{"compound": "Ba1 Pd2 Sb1 Sn1", "space_group": "P2₁/m, #11", "method": "PET-OMat-S (machine-learned potential)", "V/N [Å³ per atom]": 25.0}